DFT results

GGA-PBEsol run on trigonal zirconium titanium nitride (Zr2TiN3) (P-3m1), F replacing N (next to 3 Ti and 3 Zr), doped with 8.33% fluorine finished: density of states within about 0.4 eV of the Fermi level = 0.392 states/eV per atom
LDA run on hexagonal ScVSe2Te2 (P-6m2), Sb replacing Se, 1 out of 8 finished: density of states within about 0.4 eV of the Fermi level = 0.742 states/eV per atom, net spin moment of the cell = 0.000 μB, largest spin moment on one atom = 0.000 μB
rev-vdW-DF2 run on hexagonal TaMoSe2Te2 (P-6m2), P replacing Se, doped with 12.5% phosphorus (remark: doubtful) finished: density of states within about 0.4 eV of the Fermi level = 0.533 states/eV per atom
PBEsol+D3(BJ) run on tetragonal intermetallic Ag3In2Sn (P4/mmm), Pb replacing In, 1 out of 8 finished: density of states within about 0.4 eV of the Fermi level = 0.359 states/eV per atom
GGA-PBE run on Ti4CoAl7 (Pmmm), Zn substituting for Al (site 2 of 5), 7.14% Zn (remark: not the ground state) finished: density of states within about 0.4 eV of the Fermi level = 0.673 states/eV per atom, spin polarisation near the Fermi level = -9.40 %, net spin moment of the cell = 2.483 μB, largest spin moment on one atom = 0.973 μB
r²SCAN run on orthorhombic titanium niobium oxide (TiNbO4) (Imm2), N replacing O (next to 2 Nb and 1 Ti), doped with 12.5% nitrogen (remark: doubtful) finished: density of states within about 0.4 eV of the Fermi level = 0.293 states/eV per atom
GGA-PBE run on tetragonal titanium molybdenum nitride (TiMoN) (I-4m2), +0.8% biaxial strain in the (001) plane finished: density of states within about 0.4 eV of the Fermi level = 0.637 states/eV per atom
r²SCAN run on monoclinic Hf2Mo2SeTe7 (Pm) finished: density of states within about 0.4 eV of the Fermi level = 0.280 states/eV per atom